Calculated properties

Si dangling bond bonded to two O atoms and one Si atom near the interface between SiO2 and Si(110), 1.4 Å into the amorphous SiO2 from interface 1, total charge 0, reaction: Si• + HF → Si-F + H
functional: HISS
remark: one path at one site in one model; the released atom ends up bonded, not free; not checked against measurements
reaction energy (final less initial state): -1.16 eV